- Ba-Sr-Ag compound Ba2SrAg6 (space group P-31m, trigonal): r²SCAN+D3(BJ)-ATM+SOC density of states within about 0.4 eV of the Fermi energy 0.392 states/eV per atom
- MoS2Se2Ta (space group Pmc2_1, orthorhombic), Se_S^{0} (next to 1 Mo and 2 Ta), 24-site supercell, all Δμ = 0 relative to the elemental phases: HSE06+D3(BJ) (remark: doubtful: it includes the strain energy of another functional's geometry) ΔE_f 0.41 eV